V2TiBaO8 (P-3m1), S_O (1-fold site), 1 of 24 replaced by r²SCAN+D3(BJ)-ATM -> computed maximum gap around the Fermi energy 2.103 eV, computed HOMO-LUMO gap 2.103 eV
Ca5SrO6 (C2/m) by DD-RSH-CAM -> computed maximum gap around the Fermi energy 6.996 eV, computed HOMO-LUMO gap 6.996 eV